HfPd₂Ag (space group P4/mmm, tetragonal) was studied in HSE06, where its elastic constant C44 equals 66.87 GPa.